Computed values

With r²SCAN, we obtain for orthorhombic LaAuZn2Ga (F222) a V/N of 20 Å³ per atom. With r²SCAN, we obtain for ZrTaW2Ge2 (P4mm) a min. optical phonon freq. at Γ (imag. as negative) of 81.52 cm⁻¹. With LC-ωPBE, we obtain for trigonal In2AlAsSb2 (P3m1) ((0001) plane strained biaxially by -1%) a V/N of 29 Å³ per atom. With r²SCAN, we obtain for monoclinic In4HgSeTe2 (P2/m) (4 GPa) a min. optical phonon freq. at Γ (imag. as negative) of 32.10 cm⁻¹. Calculations on Ga5N4P (R3m) with r²SCAN yield a min. optical phonon freq. at Γ (imag. as negative) of 68.90 cm⁻¹. Calculations on Rb2Li2CaZnSe4 (C222) (+3.38% shear strain between [010] and [001]) with r²SCAN yield an E(ε) − E(0) of 0.593 meV atom⁻¹ and a shear stress of 0.204 GPa. Calculations on rhombohedral Hf2S3 (R-3m) with SCAN+rVV10 yield a N(E) within ~0.2 eV of EF of 0.268 states/eV per atom. With SevenNet-l3i5 (machine-learned potential), we obtain for hexagonal LaAu2Zn3 (P6/mmm) a bulk modulus B of 90 GPa.